Computed values

## bare TiN(100) vs. amorphous SiO2 (4.1 OH nm⁻²), initial uptake of bis(tert-butylimido)bis(dimethylamido)molybdenum after the inhibitor aniline (100 Pa; a layer with a one-molecule gap in each cell wherever it stays), at 10 Pa precursor
transition-state theory on optB88-vdW//r2SCAN+rVV10 (no better than guessing on published processes) results
remark: r2SCAN+rVV10 missed its lab check on sticking probabilities; first steps on ideal surfaces, not a film's selectivity; one patch of a glass that a learned potential made; the slab has a lower form; this approach missed its lab check on selectivity; uptake on SiO2 may be too high; uptake on TiN(100) is rough
log10 of the uptake rate on TiN(100) over that on SiO2 at 150 °C: -22.9
log10 of the uptake rate on TiN(100) over that on SiO2 at 250 °C: -19.8
log10 of the uptake rate on TiN(100) over that on SiO2 at 350 °C: -17.7